DFT results

DFT (r2SCAN) run on AgC4PN4F2 (space group Pbcm) finished: bulk elastic modulus = 11 GPa
DFT (r2SCAN) run on CoIr3 (space group I4/mmm, #139) finished: principal EFG component V_zz at the Co site = 5.18 ×10²¹ V/m², EFG asymmetry (Co) = 0.00, magnitude of the Co quadrupole coupling constant = 52.6 MHz, highest Co NQR frequency = 11.3 MHz
r2SCAN+U run on Pu2Cl2F3 (space group C2/m, #12) finished: maximum spin moment within an atomic sphere = 4.79 Bohr magnetons
DFT (r2SCAN) run on LaCo4B4 (space group P42/n, #86) finished: Bader partial charge averaged over La sites = 1.58 e, Bader partial charge averaged over Co sites = 0.00 e, Bader partial charge averaged over B sites = -0.39 e
r2SCAN+rVV10 run on Cs2Bi2PaS6 (space group C2/m, #12) finished: separation of the two highest valence bands in the VBM spin channel = 1.74 eV, energy distance to the opposite-spin VBM = 1.80 eV
r2SCAN+rVV10 run on SrInSnBi (space group Pmmm, #47) finished: calculated bandgap = 0.00 eV
DFT (r2SCAN) run on Hf2ZrS (space group Cmcm, #63) finished: first-neighbor distance r(Hf–S) = 2.64 Å, first-neighbor distance r(Zr–S) = 2.80 Å
hybrid DFT (HSE06) run on Co3SnO8 (space group P63mc, #186) finished: largest unsigned sphere-projected magnetic moment among cobalt sites = 0.96 Bohr magnetons, largest unsigned sphere-projected magnetic moment among oxygen sites = 0.15 Bohr magnetons